Calculated properties

beta-Ga2O3, Ca(Ga)-Al(Ga) pair, charge 0, spin 1/2, on the Ga site with 6 O at a mean 2.00 Å and the Ga site with 6 O at a mean 2.00 Å, about C1 symmetry, nucleus: Ca with 6 O at 2.14 to 2.32 Å, part of the defect, 2.32 Å from the atom with the most spin by HSE (remark: the isotropic part lacks core polarization) → principal ⁴³Ca hyperfine value (smallest in size) 2.40 MHz, principal ⁴³Ca hyperfine value (middle in size) 2.89 MHz, principal ⁴³Ca hyperfine value (largest in size) 2.94 MHz